Computed values

At the HISS level, V_O with added H near the a-SiO2/a-InGaZnO4 interface (model 2) (at a depth of 1.2 Å in amorphous InGaZnO4 from interface 1) (remark: one site in one model; shallow levels aren't counted; the passivant doesn't stay bonded at the defect; the defect moves or rebonds away from this site; its depth differs with its charge) shows a stable charge across the gap of amorphous InGaZnO4 of 3 e.
At the HSE level, an O vacancy with added H and F near the interface of amorphous Al2O3 on amorphous InGaZnO4 (at a depth of 0.2 Å in amorphous InGaZnO4 from interface 1) (remark: one site in one model; shallow levels aren't counted) shows a stable charge across the gap of amorphous InGaZnO4 of 2 e.